First-principles data

Cu(111) (clean surface), tetrakis(ethylmethylamido)hafnium adsorbed on a full inhibitor layer of pyridine (bound by pyridine → C5H4N* + ½ H2; 4.7 per nm²), supercell area of 1.48 nm²
functional: r2SCAN+rVV10
closest H···H contact between the adsorbed molecule and the inhibitor layer: 2.25 angstrom
precursor Hf height above the top non-hydrogen atom of the undisturbed layer: 4.5 angstrom
adsorbate net charge from Bader analysis: 0.00 e